Computed values

α-O5V2 in Pmmn, orthorhombic, Re_V, 1 in 8
functional: r2SCAN
remark: doubtful
cell length b: 11.65 Å
lattice constant c: 4.196 Å
average distance from the impurity site to the 5 nearest atoms: 1.844 Å

AsClSe in P21/m, monoclinic
functional: HSE06+D3
cell length b: 3.720 Å
lattice constant c: 6.537 Å
mass density: 4.136 g/cm^3
mean nearest-neighbor separation: 2.519 Å
angle β between the conventional lattice vectors a and c: 91.25 deg
mean interlayer spacing ⟨d⟩: 6.252 Å

MnFe2Ga3 in Cmmm
functional: r2SCAN
remark: doubtful: two programs disagree under PBEsol
cell length b: 11.34 Å

AgC4N3 in Ima2, Ge substituting for N (site 1 of 2), 1 in 12
functional: r2SCAN+D3(BJ)
remark: doubtful
cell length b: 9.837 Å